| compound | method | minimum optical phonon frequency at q = 0 [cm⁻¹] |
|---|---|---|
| Fe-langasite Sr₃Fe₃SbSi₂O₁₄ | r2SCAN+U | 39 |